Compound, Case, Method, Remark, Most stable charge state [e]
an extra Mo atom in amorphous Zn2SiO4, Fermi level at mid-gap, DD-PBE0 on r²SCAN geometries, not checked against measurements; a learned potential made the glass; a higher charge may be more stable, 3